At the PET-OMat-S (machine-learned potential) level, CdMg$_{2}$S$_{2}$Te (space group No. 36) shows an incompressibility of 47 GPa.

At the DFT (PBEsol) level, Y$_{6}$Ga$_{2}$O (yttrium gallium oxide) (space group No. 225) shows an incompressibility of 68 GPa.

According to PET-OMat-S (machine-learned potential), the Sr-Li-Cu compound SrLi$_{2}$Cu (space group No. 63) has an incompressibility of 22 GPa.

At the PET-OMat-S+D3(BJ) (machine-learned potential) level, the Li-Nb-Rh-Tl compound LiNbRhTl (space group No. 216) shows an incompressibility of 146 GPa.

At the r2SCAN meta-GGA level, NiPbCl$_{6}$ (nickel lead chloride) (space group No. 148) shows an incompressibility of 29 GPa.

At the r2SCAN+D3(BJ) level, C$_{6}$H$_{8}$I$_{4}$Hg$_{2}$N$_{2}$ (space group No. 2) shows an incompressibility of 9 GPa.

At the DFT (PBEsol) level, Au$_{4}$Pd$_{4}$Ge (gold palladium germanide) (space group No. 139) shows an incompressibility of 174 GPa.

According to HSE06 hybrid DFT, Ba$_{2}$Au$_{4}$InSi$_{3}$ (barium gold indium silicide) (space group No. 115) has an incompressibility of 78 GPa.

According to DFT (PBEsol), Hg3ZnSe2Te2 (space group R3m) has an incompressibility of 48 GPa.

According to DFT (PBEsol), SrPb$_{2}$Te$_{3}$ (strontium lead telluride) (space group No. 164) has an incompressibility of 42 GPa.

According to HSE06+D3, CdSe (space group R-3m) (on the lattice of CdTe) has an incompressibility of 9 GPa. In experiments on unstrained CdSe (P63mc), the bulk modulus is 53 GPa.

According to MACE-MPA-0 (machine-learned potential), the Mg-Ni-Al compound Mg$_{5}$Ni$_{6}$Al (space group No. 71) (at the lattice parameters of Mg$_{5}$Pt$_{6}$Al) has an incompressibility of 45 GPa.

According to DFT (PBEsol), Ag$_{2}$CaCl$_{4}$ (silver calcium chloride) (space group No. 12) has an incompressibility of 23 GPa.

According to PET-OMAD-S (machine-learned potential), InAl5As4Bi2 (space group P3m1) (on the lattice of InAl5As4Sb2) has an incompressibility of 61 GPa.

At the rigid-ion Morse (force field) level, ordered Sn$_{0.5}$Ge$_{0.5}$O$_{2}$ (space group No. 141) shows an incompressibility of 197 GPa.

At the rev-vdW-DF2 level, SiTe (space group No. 36) (optimized starting from the Cmc2_1 phase) shows an incompressibility of 28 GPa.

According to optB88-vdW, CaLu3Se4 (space group Cmmm) has an incompressibility of 78 GPa.

At the DFT (PBEsol) level, the Ti-Ni-Hg compound Ti$_{8}$NiHg$_{3}$ (space group No. 123) shows an incompressibility of 126 GPa.

At the r2SCAN meta-GGA level, the Cr-Pt-Au compound CrPt$_{9}$Au$_{2}$ (space group No. 123) (remark: doubtful) shows an incompressibility of 238 GPa.

At the r2SCAN+rVV10 level, VSTe (space group No. 10) shows an incompressibility of 32 GPa.

According to MACE-MPA-0 (machine-learned potential), InCuGe$_{2}$O$_{6}$ (space group No. 146) has an incompressibility of 134 GPa.

According to MACE-MPA-0 (machine-learned potential), HfRu$_{5}$Si$_{4}$ (hafnium ruthenium silicide) (space group No. 123) has an incompressibility of 249 GPa.

According to DFT (PBEsol), the Co-Pd-Cu-Zn compound CoPdCu$_{4}$Zn$_{6}$ (space group No. 139) has an incompressibility of 147 GPa.

According to DFT-LDA, the Co-Pt-Zn compound Co$_{4}$Pt$_{5}$Zn (space group No. 123) has an incompressibility of 263 GPa.